{"formula": "isolated Zn atom on a suspended pristine 1H-WSe₂ monolayer", "case": "at its adsorption site", "xc": "r²SCAN+rVV10", "remark": "this method missed its lab check", "distance from the sheet's mid-plane [Å]": 4.54}
{"formula": "MgO", "sg": "Fm-3m", "case": "Se on O's site, neutral, 1e20 defects/cm³, 300 K, relaxation-time approximation", "xc": "HSE06 (partly with r²SCAN force constants) + T-matrix and Boltzmann transport", "remark": "the same calculation in r2SCAN missed its lab check", "phonon frequency (below which 50% of the heat is carried) [THz]": 5.3, "phonon mean free path (below which 50% of the heat is carried) [nm]": 32}
{"formula": "aqueous cleavage of the Si-O bond of Si(OSi(OH)3)2(OH)-OSi(OH)3 (a cluster model of SiO2) by water", "case": "3 additional explicit water molecules, pure water, associative mechanism", "xc": "B3LYP-D4/C-PCM", "remark": "this method missed its lab check", "Gibbs energy rise at 25 °C (between the two points that set ωB97M-V's barrier) [kJ/mol]": 78.1}
{"formula": "α-aluminium oxide", "case": "Br-for-O substitution (BrO), +1 charge state, 1 × 10²⁰ defects per cm³, excluding scattering by free carriers, isotropic average", "xc": "PBEsol (partly with r²SCAN force constants) + T-matrix and Boltzmann transport", "remark": "the same calculation in r2SCAN missed its lab check on dopants that give free carriers; the defect's scattering is probably a little low", "lattice thermal conductivity at 300 K (free paths limited by boundaries to 20 nm) [W/(m K)]": 10.2, "lattice thermal conductivity at 300 K (free paths limited by boundaries to 100 nm) [W/(m K)]": 15.6, "lattice thermal conductivity at 300 K (free paths limited by boundaries to 1000 nm) [W/(m K)]": 22.3}
{"formula": "isolated Zn atom dissolved in a-SiOₓ of composition x = 1.75", "case": "EF at midgap", "xc": "HSE06 on r²SCAN geometries", "remark": "not checked against measurements; the glass is a bond-switching model; no lower charge was tried", "most stable charge state [e]": 0.00}
{"formula": "substrate-free ZrO₂ film with a thickness of 7 cation layers, cut parallel to the (011) plane of the polar Pca21 crystal", "case": "polar axis along c, clean surfaces", "xc": "HSE06 on r²SCAN+rVV10 geometries", "remark": "not checked against measurements; it may have no barrier to the lower form; only metastable; the k-mesh can miss a band edge", "ionisation energy (polarization's positive face) [eV]": 5.16, "ionisation energy (polarization's negative face) [eV]": 6.93, "electron affinity (polarization's positive face) [eV]": 1.56, "electron affinity (polarization's negative face) [eV]": 3.33, "theoretical band gap (counting any surface states) [eV]": 3.60}
{"formula": "H₂O₂* dissociation to 2 OH* on the Rh(111) surface covered with 6.0 CH₃C per nm²", "case": "cell cross-section 1.01 nm^2", "xc": "r²SCAN+rVV10//rev-vdW-DF2", "remark": "the same calculation in rev-vdW-DF2 missed its lab check on clean surfaces' barriers; the slab's lower magnetic state isn't used", "activation barrier from the adsorbed reactant [eV]": 0.19, "reverse activation barrier from the separately adsorbed products [eV]": 2.88}
{"formula": "amorphous phase of In-Ga-Zn-O with 1:3:2 cation stoichiometry", "case": "O atom (bonded to 2 In and 1 Ga; 3.38 Å from the defect) at interstitial H (charge -1; as a hydroxyl; nearest metals Ga at 2.4 Å, In at 2.7 Å, In at 2.8 Å, Ga at 3.1 Å and Zn at 3.4 Å)", "xc": "LAK on r²SCAN geometries", "remark": "such values missed their lab check; a learned potential made the glass; metals trap two of the electrons, and in HSE06 such forms are almost never as stable as charge +1", "quadrupole coupling C_Q of ¹⁷O [MHz]": 3.95}
{"formula": "dissociation of adsorbed SiCl₃CH₃ into adsorbed SiCl₂CH₃ and Cl on Ru(0001)", "xc": "rev-vdW-DF2", "remark": "this method missed its lab check", "activation barrier from the adsorbed reactant [eV]": 0.43, "energy of the transition state relative to the gas-phase reactant [eV]": -0.23}
{"formula": "CH₃C-covered Si-terminated C54-TiSi₂(111)", "case": "cell cross-section 1.36 nm^2", "xc": "RPBE//rev-vdW-DF2", "remark": "not checked against measurements", "mean formation energy per adsorbate (0.7 per nm², against CH4(g) and H2(g)) [eV]": 2.60, "mean formation energy per adsorbate (2.9 per nm², against CH4(g) and H2(g)) [eV]": 2.58, "mean formation energy per adsorbate (4.4 per nm², against CH4(g) and H2(g)) [eV]": 2.56, "mean formation energy per adsorbate (8.8 per nm², against CH4(g) and H2(g)) [eV]": 2.99}
{"formula": "gas-phase dissociation Co(CO)(NO)(SMe2)⁺ → Co(CO)(NO) + Me2S⁺", "xc": "ωB97M-V//ωB97X-D3(BJ)", "remark": "not checked against measurements; spin-contaminated", "dissociation energy at 0 K [eV]": 3.25}
{"formula": "the aqueous oxidation of the Ge-H bond of GeH(GeH3)2-H (a cluster model of germanium) by HO2⁻", "case": "2 further explicit waters, etchant at 1 mol/L, one-step oxidation", "xc": "ωB97M-V/SMD//B3LYP-D4", "remark": "this method missed its lab check; B3LYP-D4 and ωB97M-V disagree, so the saddle may be misplaced; probably too high, as this functional overestimates saddles with a long O-O bond; ωB97M-V's barriers for Ge and SiGe are far above those from measured etch rates", "Gibbs energy barrier at 25 °C (largest rise from the reactants or any minimum reached first) [kJ/mol]": 140.9, "log10 of the Eyring rate per bond in s⁻¹ (25 °C, 1 mol/L of etchant)": -11.9, "log10 of the second-order Eyring rate constant per bond in L mol⁻¹ s⁻¹ (25 °C, dilute limit)": -11.9}